DFT results

According to r²SCAN, TaCoCuGa (space group F-43m) has an occupation n_5d per Ta atom of 4.2, a barycentre of the filled part of the Ta 5d band referenced to the valence band edge E<sub>v</sub> of -2.94 eV, an occupation n_3d per Co atom of 7.9, a barycentre of the filled part of the Co 3d band referenced to the valence band edge E<sub>v</sub> of -1.95 eV, an occupation n_3d per Cu atom of 9.6 and a barycentre of the filled part of the Cu 3d band referenced to the valence band edge E<sub>v</sub> of -3.84 eV. At the r²SCAN level, HfCoIrZn (space group F-43m) shows an occupation n_3d per Zn atom of 9.9 and a Zn 3d-band center vs. E<sub>F</sub> (occupied states) of -6.98 eV. According to r²SCAN+rVV10, Nb<sub>3</sub>Br<sub>7</sub>Cl (space group P3m1) has an occupation n_4d per Nb atom of 4.0, a barycentre of the filled part of the Nb 4d band referenced to the valence band edge E<sub>v</sub> of -3.06 eV, an occupation n_4p per Br atom of 5.3, a barycentre of the filled part of the Br 4p band referenced to the valence band edge E<sub>v</sub> of -4.07 eV, an occupation n_3p per Cl atom of 5.1 and a barycentre of the filled part of the Cl 3p band referenced to the valence band edge E<sub>v</sub> of -6.24 eV. At the r²SCAN level, LaRh<sub>2</sub>Ga<sub>3</sub> (space group Cmcm) shows an occupation n_5d per La atom of 2.1, a La 5d-band center vs. E<sub>F</sub> (occupied states) of -2.42 eV, an occupation n_4f per La atom of 0.2, a La 4f-band center vs. E<sub>F</sub> (occupied states) of -1.71 eV, an occupation n_4d per Rh atom of 8.3 and a Rh 4d-band center vs. E<sub>F</sub> (occupied states) of -2.71 eV. At the r²SCAN level, Ni3CoS4 (space group P-43m) shows an occupation n_3d per Ni atom of 8.7, a Ni 3d-band center vs. E<sub>F</sub> (occupied states) of -2.27 eV, an occupation n_3d per Co atom of 7.7, a Co 3d-band center vs. E<sub>F</sub> (occupied states) of -3.11 eV, an occupation n_3p per S atom of 4.5 and a S 3p-band center vs. E<sub>F</sub> (occupied states) of -4.72 eV. According to r²SCAN, Rb<sub>3</sub>NiH<sub>5</sub> (space group P4/mbm) has an occupation n_4p per Rb atom of 6.0, a barycentre of the filled part of the Rb 4p band referenced to the valence band edge E<sub>v</sub> of -11.49 eV, an occupation n_3d per Ni atom of 8.9, a barycentre of the filled part of the Ni 3d band referenced to the valence band edge E<sub>v</sub> of -0.69 eV, an occupation n_1s per H atom of 1.5 and a barycentre of the filled part of the H 1s band referenced to the valence band edge E<sub>v</sub> of -2.71 eV. At the r²SCAN+rVV10 level, Y3BSe6 (space group Cmc21) shows an occupation n_4d per Y atom of 1.8, an occupation n_2p per B atom of 2.3, an occupation n_4p per Se atom of 4.6 and a barycentre of the filled part of the Se 4p band referenced to the valence band edge E<sub>v</sub> of -2.19 eV. At the r²SCAN level, Ti<sub>8</sub>Al<sub>2</sub>C<sub>3</sub>N<sub>3</sub> (space group P-3m1) shows an occupation n_2p per N atom of 4.2 and a N 2p-band center vs. E<sub>F</sub> (occupied states) of -5.50 eV. At the r²SCAN level, Ca<sub>2</sub>Pd<sub>3</sub>PtSn<sub>4</sub> (space group P-4m2) shows an occupation n_4d per Pd atom of 9.4, a Pd 4d-band center vs. E<sub>F</sub> (occupied states) of -3.42 eV, an occupation n_5d per Pt atom of 9.1, a Pt 5d-band center vs. E<sub>F</sub> (occupied states) of -3.42 eV, an occupation n_5s per Sn atom of 1.5 and a Sn 5s-band center vs. E<sub>F</sub> (occupied states) of -7.69 eV. At the r²SCAN level, Ti<sub>6</sub>CrRh<sub>5</sub> (space group Cmmm) shows an occupation n_3d per Ti atom of 2.8, a Ti 3d-band center vs. E<sub>F</sub> (occupied states) of -2.73 eV, an occupation n_3d per Cr atom of 5.4, a Cr 3d-band center vs. E<sub>F</sub> (occupied states) of -1.55 eV, an occupation n_4d per Rh atom of 8.3 and a Rh 4d-band center vs. E<sub>F</sub> (occupied states) of -3.76 eV. At the r²SCAN+rVV10 level, InSnS<sub>2</sub> (space group P-1) shows an occupation n_5s per In atom of 1.1, a barycentre of the filled part of the In 5s band referenced to the valence band edge E<sub>v</sub> of -5.61 eV, an occupation n_5p per In atom of 1.5, an occupation n_5s per Sn atom of 1.7, a barycentre of the filled part of the Sn 5s band referenced to the valence band edge E<sub>v</sub> of -5.91 eV and an occupation n_5p per Sn atom of 1.8. According to r²SCAN, Nd<sub>2</sub>Zn<sub>5</sub>Pb (space group Cmcm) has an occupation n_5d per Nd atom of 2.7, a Nd 5d-band center vs. E<sub>F</sub> (occupied states) of -1.94 eV, an occupation n_3d per Zn atom of 10, a Zn 3d-band center vs. E<sub>F</sub> (occupied states) of -7.36 eV, an occupation n_6s per Pb atom of 1.6 and a Pb 6s-band center vs. E<sub>F</sub> (occupied states) of -9.01 eV. According to r²SCAN, Zr<sub>2</sub>Ga<sub>2</sub>Al (space group Fdd2) has an occupation n_4d per Zr atom of 3.1, a Zr 4d-band center vs. E<sub>F</sub> (occupied states) of -1.62 eV, an occupation n_4s per Ga atom of 1.0, a Ga 4s-band center vs. E<sub>F</sub> (occupied states) of -6.70 eV, an occupation n_4p per Ga atom of 2.3 and a Ga 4p-band center vs. E<sub>F</sub> (occupied states) of -2.90 eV. According to r²SCAN, Sc<sub>3</sub>Co<sub>4</sub>P<sub>4</sub> (space group Immm) has an occupation n_3d per Sc atom of 2.1, a Sc 3d-band center vs. E<sub>F</sub> (occupied states) of -2.90 eV, an occupation n_3d per Co atom of 8.0, a Co 3d-band center vs. E<sub>F</sub> (occupied states) of -2.01 eV, an occupation n_3p per P atom of 3.8 and a P 3p-band center vs. E<sub>F</sub> (occupied states) of -4.74 eV. At the r²SCAN+rVV10 level, C<sub>13</sub>H<sub>7</sub>F<sub>4</sub>N (space group P2<sub>1</sub>) shows an occupation n_2p per F atom of 5.2 and a barycentre of the filled part of the F 2p band referenced to the valence band edge E<sub>v</sub> of -6.41 eV. According to r²SCAN+rVV10, Ca<sub>2</sub>N (space group P-3m1) has an occupation n_2p per N atom of 4.9 and a N 2p-band center vs. E<sub>F</sub> (occupied states) of -2.09 eV. According to r²SCAN+rVV10, C<sub>16</sub>H<sub>24</sub>CoN<sub>2</sub>O<sub>14</sub>S<sub>2</sub> (space group P-1) has an occupation n_2p per N atom of 1.9, a barycentre of the filled part of the N 2p band referenced to the valence band edge E<sub>v</sub> of -8.99 eV, an occupation n_1s per H atom of 0.5, a barycentre of the filled part of the H 1s band referenced to the valence band edge E<sub>v</sub> of -7.39 eV, an occupation n_3d per Co atom of 7.2 and a barycentre of the filled part of the Co 3d band referenced to the valence band edge E<sub>v</sub> of -1.67 eV. At the r²SCAN level, NbGaGe (space group Cmcm) shows an occupation n_4d per Nb atom of 4.5, a Nb 4d-band center vs. E<sub>F</sub> (occupied states) of -2.73 eV, an occupation n_4s per Ga atom of 1.0, a Ga 4s-band center vs. E<sub>F</sub> (occupied states) of -6.93 eV, an occupation n_4p per Ga atom of 2.1 and a Ga 4p-band center vs. E<sub>F</sub> (occupied states) of -3.92 eV. According to r²SCAN+rVV10, Na<sub>8</sub>Sb<sub>2</sub>S (space group C2/m) has an occupation n_5s per Sb atom of 1.7, a barycentre of the filled part of the Sb 5s band referenced to the valence band edge E<sub>v</sub> of -7.91 eV, an occupation n_5p per Sb atom of 4.8, a barycentre of the filled part of the Sb 5p band referenced to the valence band edge E<sub>v</sub> of -0.95 eV, an occupation n_3p per S atom of 5.3 and a barycentre of the filled part of the S 3p band referenced to the valence band edge E<sub>v</sub> of -2.56 eV. According to r²SCAN+rVV10, Rb<sub>3</sub>Mn<sub>2</sub>Se<sub>4</sub> (space group C2/c) has an occupation n_4p per Rb atom of 6.0, a Rb 4p-band center vs. E<sub>F</sub> (occupied states) of -10.82 eV, an occupation n_3d per Mn atom of 5.3, a Mn 3d-band center vs. E<sub>F</sub> (occupied states) of -2.67 eV, an occupation n_4p per Se atom of 5.1 and a Se 4p-band center vs. E<sub>F</sub> (occupied states) of -1.93 eV. According to r²SCAN, Zn<sub>3</sub>GaAl (space group P6<sub>3</sub>mc) has an occupation n_3d per Zn atom of 10, a Zn 3d-band center vs. E<sub>F</sub> (occupied states) of -7.93 eV, an occupation n_4s per Ga atom of 1.3, a Ga 4s-band center vs. E<sub>F</sub> (occupied states) of -6.00 eV, an occupation n_4p per Ga atom of 2.5 and a Ga 4p-band center vs. E<sub>F</sub> (occupied states) of -4.60 eV. According to r²SCAN, Mn<sub>4</sub>Co<sub>8</sub>Ga<sub>3</sub>Ge (space group R-3m) has an occupation n_3d per Mn atom of 5.7, a Mn 3d-band center vs. E<sub>F</sub> (occupied states) of -2.20 eV, an occupation n_3d per Co atom of 8.0, a Co 3d-band center vs. E<sub>F</sub> (occupied states) of -1.69 eV, an occupation n_4s per Ga atom of 1.2 and a Ga 4s-band center vs. E<sub>F</sub> (occupied states) of -7.52 eV. At the r²SCAN level, AuAlSn (space group P4/nmm) shows an occupation n_5d per Au atom of 9.5, an Au 5d-band center vs. E<sub>F</sub> (occupied states) of -6.06 eV, an occupation n_3p per Al atom of 2.1, an Al 3p-band center vs. E<sub>F</sub> (occupied states) of -4.31 eV, an occupation n_5s per Sn atom of 1.5 and a Sn 5s-band center vs. E<sub>F</sub> (occupied states) of -7.32 eV. According to r²SCAN, Ca<sub>5</sub>Y (space group P4/mmm) has an occupation n_4d per Y atom of 2.2 and an Y 4d-band center vs. E<sub>F</sub> (occupied states) of -0.62 eV.